Calculated properties

| Crystal | Space group | System | Method | Remark | Result |
|---|---|---|---|---|---|
| an adatom of Ge on free-standing monolayer 2H-MoTe2 | - | - | r²SCAN+rVV10 | not checked against measurements | binding energy of the free neutral atom to the sheet (positive if bound) 1.33 eV |
| O-deficient, Gd-doped monoclinic ZrO2 (P21/c), 12.5% of cation sites holding Gd and 3.12% of O sites empty for charge neutrality | - | clamped to the polar phase's (001) plane at +2% biaxial strain, in its own lowest orientation, one quasi-random Zr28Gd4O62 cell | DFT-PBEsol | not checked against measurements; a more distorted form of the stress-free polar phase is lower | energy relative to the polar Pca21 film -67.2 meV per formula unit |
| Mo-doped MgZnO2 (Pmc2₁), 6.25% Mo_Mg, 1.3×10²¹ cm⁻³ | - | ordered alloy, periodic array of neutral dopants, at the undoped r2SCAN lattice, site symmetry 1, no spin-orbit coupling | TASK on r²SCAN geometries | not checked against measurements; another form is close in energy, and other methods may prefer it; its carriers are neither clearly free nor bound; the conduction band edge is ill-defined | shift on doping of the lowest level into which the conduction band edge splits (majority spin) -0.405 eV; spectral weight of the lowest level into which the conduction band edge splits (majority spin) 55 %; shift on doping of the second-lowest level into which the conduction band edge splits (majority spin) 0.076 eV; spectral weight of the second-lowest level into which the conduction band edge splits (majority spin) 41 % |
| amorphous Ga-Zn oxide (Ga:Zn = 1:5) | - | O atom (of those within 4 Å) whose 1s level changes most at an O vacancy (charge 0) | HSE06 ΔSCF on r²SCAN geometries | not checked against measurements; a learned potential made the glass; some sites include a lasting rearrangement of the glass | core-level O 1s binding-energy shift (relative to its element's mean in the defect-free film, mean over the 3 sites where it's bonded to 3 Zn) -0.71 eV; core-level O 1s binding-energy shift (relative to its element's mean in the defect-free film, mean over the 9 sites where it's bonded to 4 Zn) -0.21 eV |
| lanthanum-doped tetragonal HfO2 (space group P42/nmc) with La on 12.5% of its cation sites and compensating vacancies on 3.12% of its O sites | - | clamped to the polar phase's (001) plane at +2% biaxial strain, in its own lowest orientation, one quasi-random Hf28La4O62 cell | r²SCAN+rVV10 | not checked against measurements; the tetragonal cell is distorted, and is tetragonal only on average | shortest edge of the pseudocubic cell 5.079 Å; middle edge of the pseudocubic cell 5.196 Å; longest edge of the pseudocubic cell 5.374 Å |
| monoclinic ZrO2 | P21/c | Ge on Zr's site next to Si on Zr's site, charge 0 | DFT-r2SCAN | such values missed their lab check, which had only other elements | initial-state Zr 3d binding-energy shift from the perfect crystal (one atom 4.1 Å from the defect's centre) 0.28 eV |
| CHCHCCH(O)CH2CHCC adsorbed on Rh(100) | - | - | r²SCAN+rVV10//rev-vdW-DF2 | the same calculation in rev-vdW-DF2 missed its lab check | formation energy (against CH4(g), H2O(g) and H2(g)) 8.35 eV |
| heavily doped AlAs (F-43m) with 1.56% substitution of Al by Cd ([Cd] = 3.4×10²⁰ cm⁻³) | - | periodic array of neutral dopants, at the undoped r2SCAN lattice, no spin-orbit coupling | DFT-r2SCAN | not checked against measurements; its carriers are neither clearly free nor bound | shift of the conduction band edge on doping (aligned at the host's cores) 0.027 eV; spectral weight kept by the conduction band edge 99 %; share of the conduction band edge on Cd 0.7 % |
| GaAl3P4 | P-43m | Pd on Al's site, an ordered alloy | DFT-r2SCAN | - | Bader charge of the Pd atom (defect charge +2) 0.03 e; Bader charge of the Pd atom (defect charge -2) -0.12 e |
| SiI2N(CH3)2* → N(CH3)2* + SiI2* on Si/Ti-terminated Ti5Si3(0001) | - | - | harmonic transition-state theory on r²SCAN+rVV10//rev-vdW-DF2 | the same calculation in rev-vdW-DF2 missed its lab check on barriers; run without spin, with rev-vdW-DF2's change with spin added; the program warned about an electronic state | log10 of the forward rate constant in s⁻¹ (200 °C) -1.0; log10 of the forward rate constant in s⁻¹ (300 °C) 1.6; log10 of the forward rate constant in s⁻¹ (400 °C) 3.4; log10 of the backward rate constant in s⁻¹ (300 °C, per site at unit coverages) -1.1 |
| gaseous Al(OMe)2 | - | name: dimethoxoaluminium | binary-encounter-Bethe (BEB) theory on G0W0 levels//ωB97X-D3(BJ) | this method missed its lab check | peak total electron-impact ionization cross section 12.7 Å² |
| oxidation of the Ge–Ge bond in the germanium cluster model GeH2(GeH3)–GeH3 by peracetic acid in aqueous solution | - | 3 further explicit waters, etchant at 1 mol/L, one-step oxidation | ωB97M-V/C-PCM//B3LYP-D4 | this method missed its lab check; probably too high, as this functional overestimates saddles with a long O-O bond; ωB97M-V's barriers for Ge and SiGe are far above those from measured etch rates | log10 of the Eyring rate per bond in s⁻¹ (25 °C, 1 mol/L of etchant) -15.4 |